Simulation summary

Q: What does DFT-r2SCAN give for Y2ScCu4Si4 (space group No. 71)?
A: The interband ε_2 at 3 eV is 15 and the interband ε_2 at 5 eV is 10.

Q: What does DFT-r2SCAN give for CaInSn4 (space group No. 65)?
A: The interband ε_2 at 3 eV is 12 and the interband ε_2 at 5 eV is 2.8.

Q: What does DFT-r2SCAN give for Pt3Sb2S2 (space group No. 199)?
A: The interband ε_2 at 0.5 eV is 65, the interband ε_2 at 0.75 eV is 56, the interband ε_2 at 1 eV is 50, the interband ε_2 at 1.25 eV is 28, the interband ε_2 at 1.5 eV is 25 and the interband ε_2 at 2 eV is 16.

Task: estimate the DFT-r2SCAN result for Pd7InSb2As2 (space group I4/mmm).
Answer: interband ε_2 at 0.5 eV 48, interband ε_2 at 0.75 eV 40, interband ε_2 at 1 eV 45, interband ε_2 at 1.25 eV 51, interband ε_2 at 1.5 eV 43 and interband ε_2 at 2 eV 20

Task: estimate the DFT-r2SCAN result for YPd5Si2 (space group No. 71).
Answer: interband ε_2 at 0.5 eV 63, interband ε_2 at 0.75 eV 54, interband ε_2 at 1 eV 44, interband ε_2 at 1.25 eV 33, interband ε_2 at 1.5 eV 26 and interband ε_2 at 2 eV 19

Task: estimate the DFT-r2SCAN result for SrAg2Zn (space group No. 62).
Answer: interband ε_2 at 3 eV 5.4 and interband ε_2 at 5 eV 3.2

Task: estimate the DFT-r2SCAN result for Zr3Ni2 (space group No. 71).
Answer: interband ε_2 at 3 eV 15 and interband ε_2 at 5 eV 7.5

Q: What does DFT-r2SCAN give for Mg2Co3Cu (space group No. 166)?
A: The interband ε_2 at 0.5 eV is 48, the interband ε_2 at 0.75 eV is 36, the interband ε_2 at 1 eV is 28, the interband ε_2 at 1.25 eV is 21, the interband ε_2 at 1.5 eV is 17 and the interband ε_2 at 2 eV is 15.

Q: What does DFT-r2SCAN give for Ba2Zn3Al (space group No. 69)?
A: The interband ε_2 at 0.5 eV is 64, the interband ε_2 at 0.75 eV is 35, the interband ε_2 at 1 eV is 31, the interband ε_2 at 1.25 eV is 27, the interband ε_2 at 1.5 eV is 17 and the interband ε_2 at 2 eV is 7.1.

Task: estimate the DFT-r2SCAN result for Mg2Ir2Al3 (space group No. 12).
Answer: interband ε_2 at 0.5 eV 60, interband ε_2 at 0.75 eV 43, interband ε_2 at 1 eV 34, interband ε_2 at 1.25 eV 25, interband ε_2 at 1.5 eV 19 and interband ε_2 at 2 eV 11

Q: What does DFT-r2SCAN give for Co8Ga (space group No. 139)?
A: The interband ε_2 at 3 eV is 13 and the interband ε_2 at 5 eV is 4.8.

Task: estimate the DFT-r2SCAN result for Ca2Au6Si (space group Fm-3m).
Answer: interband ε_2 at 0.5 eV 66, interband ε_2 at 0.75 eV 43, interband ε_2 at 1 eV 38, interband ε_2 at 1.25 eV 17, interband ε_2 at 1.5 eV 12 and interband ε_2 at 2 eV 14

Task: estimate the DFT-r2SCAN result for Sc3Al (space group No. 194).
Answer: interband ε_2 at 3 eV 12 and interband ε_2 at 5 eV 5.9

Task: estimate the DFT-r2SCAN result for Hf2NiPd (space group C2/m).
Answer: interband ε_2 at 0.5 eV 73, interband ε_2 at 0.75 eV 64, interband ε_2 at 1 eV 44, interband ε_2 at 1.25 eV 31, interband ε_2 at 1.5 eV 25 and interband ε_2 at 2 eV 19

Q: What does DFT-r2SCAN give for Ba5Zn4In (space group No. 123)?
A: The interband ε_2 at 3 eV is 3.5 and the interband ε_2 at 5 eV is 3.1.

Q: What does r2SCAN+rVV10 give for La6AsP5 (space group No. 12)?
A: The interband ε_2 at 3 eV is 7.6 and the interband ε_2 at 5 eV is 6.9.

Task: estimate the DFT-r2SCAN result for CaCu6Sn2 (space group P4/mmm).
Answer: interband ε_2 at 3 eV 7.5 and interband ε_2 at 5 eV 6.1

Q: What does DFT-r2SCAN give for Ba2Ca (space group No. 166)?
A: The interband ε_2 at 0.5 eV is 35, the interband ε_2 at 0.75 eV is 34, the interband ε_2 at 1 eV is 24, the interband ε_2 at 1.25 eV is 22, the interband ε_2 at 1.5 eV is 18 and the interband ε_2 at 2 eV is 9.1.

Q: What does DFT-r2SCAN give for Ca6Zn5In (space group No. 65)?
A: The interband ε_2 at 0.5 eV is 73, the interband ε_2 at 0.75 eV is 24, the interband ε_2 at 1 eV is 11, the interband ε_2 at 1.25 eV is 7.4, the interband ε_2 at 1.5 eV is 5.7 and the interband ε_2 at 2 eV is 10.

Q: What does DFT-r2SCAN give for Ba2Pt (space group No. 136)?
A: The interband ε_2 at 3 eV is 3.9 and the interband ε_2 at 5 eV is 4.2.

Task: estimate the DFT-r2SCAN result for Sc2ZnIn (space group P4/mmm).
Answer: interband ε_2 at 0.5 eV 4.9, interband ε_2 at 0.75 eV 6.7, interband ε_2 at 1 eV 21, interband ε_2 at 1.25 eV 28, interband ε_2 at 1.5 eV 30 and interband ε_2 at 2 eV 22

Task: estimate the DFT-r2SCAN result for Au8In3Ga2 (space group No. 12).
Answer: interband ε_2 at 0.5 eV 134, interband ε_2 at 0.75 eV 91, interband ε_2 at 1 eV 54, interband ε_2 at 1.25 eV 36, interband ε_2 at 1.5 eV 29 and interband ε_2 at 2 eV 19

Q: What does DFT-r2SCAN give for Ba3Cu4Al2 (space group No. 12)?
A: The interband ε_2 at 0.5 eV is 66, the interband ε_2 at 0.75 eV is 40, the interband ε_2 at 1 eV is 30, the interband ε_2 at 1.25 eV is 24, the interband ε_2 at 1.5 eV is 18 and the interband ε_2 at 2 eV is 12.

Task: estimate the r2SCAN+rVV10 result for ZrH2Cl3 (space group No. 194).
Answer: interband ε_2 at 0.5 eV 0.57, interband ε_2 at 0.75 eV 0.20, interband ε_2 at 1 eV 0.11, interband ε_2 at 1.25 eV 0.08, interband ε_2 at 1.5 eV 0.07 and interband ε_2 at 2 eV 0.06

Task: estimate the DFT-r2SCAN result for Sc3Zr3CuTe2 (space group No. 189).
Answer: interband ε_2 at 3 eV 12 and interband ε_2 at 5 eV 11

Q: What does DFT-r2SCAN give for Y6IrSi2 (space group No. 189)?
A: The interband ε_2 at 3 eV is 13 and the interband ε_2 at 5 eV is 7.3.

Q: What does DFT-r2SCAN give for Ca5Mg6 (space group No. 12)?
A: The interband ε_2 at 3 eV is 3.7 and the interband ε_2 at 5 eV is 2.5.

Task: estimate the DFT-r2SCAN result for Cu10ZnAl6 (space group No. 162).
Answer: interband ε_2 at 3 eV 16 and interband ε_2 at 5 eV 5.7

Q: What does DFT-r2SCAN give for RhPdP (space group No. 129)?
A: The interband ε_2 at 0.5 eV is 26, the interband ε_2 at 0.75 eV is 27, the interband ε_2 at 1 eV is 27, the interband ε_2 at 1.25 eV is 28, the interband ε_2 at 1.5 eV is 24 and the interband ε_2 at 2 eV is 21.

Q: What does DFT-r2SCAN give for YMg3Zn4 (space group No. 123)?
A: The interband ε_2 at 3 eV is 11 and the interband ε_2 at 5 eV is 5.0.

Task: estimate the DFT-r2SCAN result for Zr3Cu (space group No. 63).
Answer: interband ε_2 at 0.5 eV 71, interband ε_2 at 0.75 eV 61, interband ε_2 at 1 eV 46, interband ε_2 at 1.25 eV 42, interband ε_2 at 1.5 eV 35 and interband ε_2 at 2 eV 24

Q: What does DFT-r2SCAN give for Sc2Ni3B6 (space group No. 65)?
A: The interband ε_2 at 3 eV is 11 and the interband ε_2 at 5 eV is 8.2.